First-principles data

crystal & symmetry & case & theory & remark & result \\
\hline
Pb2 Se3 Sn1 & P-3m1, trigonal & constrained to the Pb2SnS3 lattice & DFT (PBEsol) & doubtful & Voigt–Reuss–Hill shear modulus 37.08 GPa; Hill-averaged Young's modulus 96.87 GPa; single-crystal elastic constant C11 132.8 GPa; single-crystal elastic constant C12 44.46 GPa; single-crystal elastic constant C13 72.67 GPa; single-crystal elastic constant C33 104.9 GPa \\
MgCd2S2Se & P3m1 & - & DFT (PBEsol) & - & Voigt–Reuss–Hill shear modulus 16.81 GPa; Hill-averaged Young's modulus 45.93 GPa; single-crystal elastic constant C11 86.08 GPa; single-crystal elastic constant C12 46.29 GPa; single-crystal elastic constant C13 40.32 GPa \\
Sn3CGe2 & P3m1 & - & DFT (LDA) & - & Voigt–Reuss–Hill shear modulus 41.77 GPa; Hill-averaged Young's modulus 104.5 GPa; single-crystal elastic constant C11 124.2 GPa; single-crystal elastic constant C12 43.86 GPa; single-crystal elastic constant C13 33.72 GPa; single-crystal elastic constant C33 158.6 GPa \\
Fe2CoNi & P4mm & - & MEAM (force field) & - & Voigt–Reuss–Hill shear modulus 57.10 GPa; Hill-averaged Young's modulus 156.0 GPa; single-crystal elastic constant C11 211.6 GPa; single-crystal elastic constant C12 186.9 GPa; single-crystal elastic constant C13 183.7 GPa; single-crystal elastic constant C33 212.8 GPa \\
As2 Ga2 In3 P3 & Imm2, orthorhombic & - & GFN1-xTB (tight binding) & - & Voigt–Reuss–Hill shear modulus 27.27 GPa; Hill-averaged Young's modulus 71.81 GPa \\
Nb1 O6 Pb2 Zr1 & R3m, rhombohedral & - & MACE-MPA-0 (machine-learned potential) & - & Voigt–Reuss–Hill shear modulus 33.78 GPa; Hill-averaged Young's modulus 92.17 GPa; total energy with respect to the P4/mmm structure -35.62 meV atom⁻¹ \\
B11 ZrAg & P4/nmm & - & PET-MAD-S 1.6 (machine-learned potential) & - & Voigt–Reuss–Hill shear modulus 42.42 GPa; Hill-averaged Young's modulus 111.6 GPa; single-crystal elastic constant C11 131.6 GPa; single-crystal elastic constant C12 96.54 GPa; single-crystal elastic constant C13 76.91 GPa; single-crystal elastic constant C33 140.0 GPa \\
Co2 Pt1 Si6 & P-3m1, trigonal & - & MACE-MPA-0 (machine-learned potential) & - & Voigt–Reuss–Hill shear modulus 48.85 GPa; Hill-averaged Young's modulus 133.9 GPa; single-crystal elastic constant C11 245.6 GPa; single-crystal elastic constant C12 130.0 GPa; single-crystal elastic constant C13 137.0 GPa; single-crystal elastic constant C33 259.2 GPa \\